Calculated properties

an adlayer of CN on Si-terminated PtSi(011) (axes b < a < c) (1.58 nm² cell) was studied in r²SCAN+rVV10//rev-vdW-DF2 (remark: not checked against measurements; the surface itself rearranges; lies above a mixture of thinner and denser layers in rev-vdW-DF2), where its E$_{f}$/adsorbate (mean) at 7.6 per nm², gas references CH$_{4}$, NH$_{3}$ and H$_{2}$ equals 3.02 eV.

Within LAK on r²SCAN geometries, an O atom (bonded to 1 In and 2 Ga; 3.00 Å from the defect) at an O vacancy (charge +2; the missing O was bonded to 3 In and 1 Ga; nearest metals Ga at 1.9 Å, In at 2.3 Å, In at 2.5 Å, In at 2.5 Å and In at 3.4 Å) in amorphous indium-gallium oxide (3:1 In:Ga) (remark: such values missed their lab check; a learned potential made the glass; includes a lasting rearrangement of the glass) is found to have a ¹⁷O quadrupolar coupling constant C_Q of 5.63 MHz.

Si on In's site next to interstitial O in bixbyite In2O3 (Ia-3) (charge 0, spin 1/2, on the In site with 6 O at a mean 2.19 Å, about C1 symmetry, nucleus: In with 6 O at 2.07 to 2.28 Å, 2.07 Å from the atom with the most spin) was studied in DD-PBE0 on HSE06 geometries (remark: this charge is never the stable one; the isotropic part lacks core polarization), where its ¹¹⁵In isotropic hyperfine constant equals -98.7 MHz and its axial component of the ¹¹⁵In hyperfine tensor, (A∥ − a$_{iso}$)/2 equals -2.39 MHz.

Within RPBE, Cu diffusion in the Σ9 symmetric tilt grain boundary of fcc Au with (221) boundary plane and [1$\bar{1}$0] tilt axis (remark: the same calculation in r2SCAN missed its lab check; may depend on the cell's width) is found to have an activation energy in the easiest direction minus the bulk value of -0.14 eV and an activation energy in the easiest direction minus the bulk value, plus the segregation energy of -0.16 eV.

The etch step (*Si)SiH2(OH) + H(g) → *Si• + SiH3(OH)(g) (H• breaking the last Si-Si back bond) on Si(111), with one H on each top Si atom (1.15 nm² cell) was studied in HSE06-D3(BJ)//r²SCAN+rVV10 with a CCSD(T) cluster correction (remark: not checked against measurements; a state may be no true minimum), where its reaction energy from separated reactants to adsorbed products equals -1.18 eV and its desorption energy E$_{des}$ of the volatile product equals 0.24 eV.

Within DFT-r2SCAN, a Ga atom (bonded to 4 O at 1.78 to 1.96 Å) in amorphous InGaZnO4 of low density (4.75 g/cm³) (defect-free, quenched sample 6) (remark: such values missed their lab check; a learned potential made the glass) is found to have a ⁷¹Ga quadrupolar coupling constant C_Q of -27.8 MHz and an electric-field-gradient (EFG) asymmetry η of 0.86.

A C atom (in C2H6Al; bonded to 3 H and Al; one of 2 alike) of reacted AlMe3 (split into C2H6Al (on O) and CH3 (on Al)) on a-Al$_{2}$O$_{3}$ (7.2 OH/nm²) (coverage 0.90 per nm²) was studied in PBEsol ΔSCF on r²SCAN+rVV10 geometries (remark: not checked against measurements; one small patch, and a learned potential made the glass; the surface is metastable, as it has a lower form; other products may be lower), where its chemical shift of the carbon 1s binding energy relative to carbon bound to 3 H and Al in vapour-phase trimethylaluminium equals -1.45 eV.

the decomposition of adsorbed Al(CH$_{3}$CH(CH$_{2}$)CH$_{3}$)Cl to surface-bound Al(CH$_{3}$CH(CH$_{2}$)CH$_{3}$) and an adsorbed chlorine atom on the Al/Sc-terminated (111) surface of Al$_{3}$Sc was studied in r²SCAN+rVV10//rev-vdW-DF2 (remark: the same calculation in rev-vdW-DF2 missed its lab check), where its forward activation barrier from the adsorbed reactant equals 0.18 eV.